Calculated properties

| formula | space group | case | lab value | method | remark | result |
|---|---|---|---|---|---|---|
| ScGaO2Se | P4mm | - | - | GW (G0W0@HSE06) | - | calculated band gap 3.16 eV |
| LiBiCl6 | P312 | - | - | HSE06 | without LO-TO splitting | highest zone-center phonon 287 cm⁻¹ |
| hafnium triselenide | P2_1/m | -1.5% biaxial strain in the (001) plane, other dimensions held | - | rVV10 | - | lowest optical phonon at the zone centre (negative if imaginary) 41.77 cm⁻¹ |
| NiCo | Fddd | - | Co0.5Ni0.5 (alloy, fcc, Fm-3m): saturation moment per atom 1.173 μB (298 K) | LDA | - | magnetic moment 1.11 μB per atom |
| potassium hexafluoroantimonate | R-3 | - | - | MS-B86bl | - | calculated band gap 5.42 eV |
| CoAl2 | P-62m | - | - | PET-OMat-S (machine-learned potential) | - | formation energy -0.41 eV per atom |
| V3PdCu | I4mm | - | - | r2SCAN | - | resistivity times mean free path, ρλ (along c) 28.03 10⁻¹⁶ Ω m² |
| TaNbWC2 | P2/m | - | - | r2SCAN | - | bulk modulus 298 GPa |
| Ta2Cu | I4/mmm | - | - | HSE12s | - | density of states within about 0.2 eV of the Fermi level 0.691 states/eV per atom; mean Fermi velocity 5.219 10⁵ m/s |
| Rb2Cu2HfS4 | C222 | +3% uniaxial strain along [001] | - | HSE06 | doubtful: the k-points may have missed a band edge, or a crossing of bands | calculated band gap 3.21 eV |
| Sr2NaLaIr | P4/mmm | on the lattice of Sr2CaLaIr | - | HSE06 | - | density of states within about 0.2 eV of the Fermi level 0.506 states/eV per atom |
| TiSn3S6Te2 | P3m1 | - | - | LDA | - | calculated band gap 0.00 eV |
| Mn4Rh4BiSb3 | P-43m | - | - | AM05 | - | density of states within about 0.4 eV of the Fermi level 0.653 states/eV per atom; spin polarisation near the Fermi level 14.00 %; largest spin moment on one atom 3.491 μB |
| Ca2AlF8 | C2/m | +1.5% shear strain between [100] and [010] | - | r2SCAN | - | density of states within about 0.4 eV of the Fermi level 1.053 states/eV per atom; energy relative to the unstrained cell 0.141 meV/atom; shear stress 0.239 GPa |
| Rb3CrO3F3 | R3 | - | - | HSE06 | - | calculated smallest direct gap 4.152 eV |
| Ta2Ti3Ni | R-3m | - | - | MACE-MPA-0 (machine-learned potential) | - | shear modulus (Hill average) 54.22 GPa; Young's modulus (Hill average) 143.5 GPa; elastic constant C11 193.9 GPa; elastic constant C12 75.60 GPa; elastic constant C13 116.5 GPa; elastic constant C33 243.1 GPa |